Compound & Space group & System & Functional & Theoretical band gap [eV] \\
\hline
AgHgKS$_{2}$ & C2/m & (010) in-plane biaxial strain of +3%, no out-of-plane cell relaxation & DFT (PBEsol) & 0.33 \\